* SrCl2 (space group P42/mnm), on the lattice of CaCl2: B3PW91 theoretical electronic band gap 7.5 eV [expt.: unstrained SrCl2 (Fm-3m): band gap 7.5 eV]
* ordered Mg0.5Cd0.5S (space group P3m1), -1% uniaxial strain along [1-100]: DFT-r2SCAN strain energy 0.432 meV/atom, uniaxial stress (tension positive) -0.514 GPa
* rock-salt BaO (space group Fm-3m), at 0.5 GPa: PET-OMat-S (machine-learned potential) cell volume per atom 22 A^3/atom
* Al2ZrO5 (space group Cmcm), +0.5% biaxial strain in the (001) plane: sX-LDA theoretical electronic band gap 6.3 eV
* TiNbAl (space group Imm2): rMS-RPBEl (remark: doubtful: it includes the strain energy of another functional's geometry) enthalpy of formation -0.2 eV atom⁻¹
* Ru5Si (space group P2/m): DFT-r2SCAN cell volume per atom 13 A^3/atom
* B19 MoRh (space group Pmma): PET-OMAD-S (machine-learned potential) cell volume per atom 14 A^3/atom
* SrMg2As2 (space group I4/mmm): DFT-PBEsol bulk modulus B 45 GPa
* Hf2ZrGa3Al6 (space group Fmmm), +1.6% biaxial strain in the (001) plane, other dimensions held: DFT-PBEsol density of states N(E) averaged over approximately EF ± 0.4 eV 0.315 states/eV per atom, strain energy 7.899 meV/atom, direction-averaged in-plane stress σip (positive for tension) 4.442 GPa
* Mg5ZnS3Se3 (space group R3): PBE0 theoretical electronic band gap 4.3 eV
* Mg2CdSnTe4 (space group P2/m): BEEF-vdW Hill-averaged shear modulus GH 22.81 GPa, Young's modulus (Voigt–Reuss–Hill average) 57.72 GPa, maximum phonon frequency at Γ (simulation cell) 192.2 cm⁻¹, VRH Poisson's ratio 0.265, longitudinal acoustic velocity (polycrystalline average) 3.586 km/s, polycrystalline shear wave velocity 2.028 km/s
* CsPbO6I (space group P312), at 5 GPa: DFT-PBEsol lowest ω_opt(Γ) (< 0 if imaginary) 72.67 cm⁻¹, orientationally averaged electronic relative permittivity εr,∞ 3.668, zero-frequency electronic refractive index (directional average) 1.915
* TaRu5 (space group P-62m): WC cell volume per atom 14 A^3/atom
* BaPO3 (space group R3m): DFT-HSE06 (remark: without LO-TO splitting) top zone-centre optical mode 1296 cm⁻¹
* AgCu3Ga2 (space group P3m1): DFT-r2SCAN density ρ 8.700 g/cm³, mean nearest-neighbour distance 2.588 Å, cell length a 2.758 Å, lattice constant c 12.69 Å, mean distance between the gallium site and the 12 closest atoms 2.708 Å
* BeZnSe2 (space group P-4m2): DFT-HSE06 theoretical electronic band gap 3.6 eV